First-principles data

DFT (LDA) run on Ag2 Se1(100) surface [Pnma, #62], 10.5 Å film (remark: doubtful: the cells may differ in a second way, such as a distortion that only some of them made, so their differences needn't come from the stated change) finished: ionization potential (IP) = 5.5 eV
DFT (r2SCAN) run on Hf1 Sr2 Te4(010) surface [Pbam, #55], 13.1 Å film finished: ionization potential (IP) = 4.7 eV
DFT (LDA) run on Cu1 Ir1 S2(100) surface [C2/m, #12], 17.5 Å film finished: ionization potential (IP) = 4.2 eV
hybrid DFT (HSE06) run on GeSc2Te4 [I-4m2], (100) surface, 8.8 Å film finished: ionization potential (IP) = 5.0 eV
N12-SX run on Ag1 Cu1 In2 Te4(100) surface [I-42m, #121], 15.8 Å film finished: ionization potential (IP) = 5.4 eV
DFT (PBEsol) run on Pb1 Se2 Sn1(100) surface [P4/nmm, #129], 8.7 Å film finished: ionization potential (IP) = 4.4 eV
DFT (LDA) run on Na1 P1, thin (001)-oriented layer, about 10 Å thick, with K for the outermost Na finished: ionization potential (IP) = 1.9 eV
DFT (PBEsol) run on ordered Hg0.5Zn0.5S(010) surface [Pna21, #33], 7.9 Å film finished: ionization potential (IP) = 6.0 eV